Simulation summary

When VCu2Au [Pbcm] is calculated with r2SCAN meta-GGA, the largest atomic moment is 1.59 μB, the magnetisation is 0.00 T and the size of the spin polarisation at Fermi level is 0.00 %.
When Ag2Ge2RuS5 [P21] is calculated with r2SCAN+rVV10 (remark: the magnetic order is undecided), the largest atomic moment is 0.25 μB, the magnetisation is 0.01 T, the size of the spin polarisation at Fermi level is 68 % and the lead of parallel spins over the best other order is 0.0 meV per magnetic atom.
When SrCaMnTiO6 [Pc] is calculated with r2SCAN meta-GGA, the largest atomic moment is 2.43 μB, the magnetisation is 0.00 T and the lead of parallel spins over the best other order is -21.5 meV per magnetic atom.
We ran r2SCAN meta-GGA on CoZn2In [P-421m] and found that its largest atomic moment is 1.18 μB, its magnetisation is 0.17 T, its size of the spin polarisation at Fermi level is 100 % and its lead of parallel spins over the best other order is 36 meV per magnetic atom.
When Ti2V3P5 [P63/mmc] is calculated with r2SCAN+rVV10, the largest atomic moment is 1.37 μB, the magnetisation is 0.00 T, the size of the spin polarisation at Fermi level is 0.00 % and the lead of parallel spins over the best other order is -82 meV per magnetic atom.
We ran r2SCAN+rVV10 on Mo2SiO7 [P1] (remark: the magnetic order is undecided) and found that its largest atomic moment is 0.54 μB, its magnetisation is 0.04 T, its size of the spin polarisation at Fermi level is 43 % and its lead of parallel spins over the best other order is 0.0 meV per magnetic atom.
We ran r2SCAN meta-GGA on MnCd [Pm-3m] (remark: the magnetic order is undecided) and found that its largest atomic moment is 4.16 μB, its magnetisation is 1.32 T, its size of the spin polarisation at Fermi level is 40 % and its lead of parallel spins over the best other order is 1 meV per magnetic atom.
We ran DFT (PBEsol) on Fe7B3 [P63mc] and found that its largest atomic moment is 1.75 μB, its magnetisation is 1.54 T, its size of the spin polarisation at Fermi level is 8 % and its lead of parallel spins over the best other order is 47 meV per magnetic atom.